compound, symmetry, system, functional, workfunction [eV]
(1 0 0) RuIr2Cu2Al4 surface, I-4m2, d_slab = 6.1 Å, optB88-vdW, 4.58